Calculated properties

We ran GGA-PBE on a sheet of W3SSe5 (remark: doubtful) and found that its valence band maximum below the vacuum level is 5.1 eV.

When a 2D form of BiSbTe3 in C2/m, #12 (1-layer-thick film) is calculated with r²SCAN+D3(BJ), the formation enthalpy is -0.1 eV per atom.

When the (110) surface of TaCo2Al in P4/mmm (7.9 Å film) is calculated with r²SCAN, the DOS within ~0.2 eV of EF is 0.940 states/eV per atom.

We ran GGA-PBE on a neutral P vacancy in SrCuP in P63/mmc, #194 (supercell size: 24 atoms, reference: pure elements) (remark: doubtful: it includes the strain energy of another functional's geometry) and found that its formation energy E_f is 3.6 eV.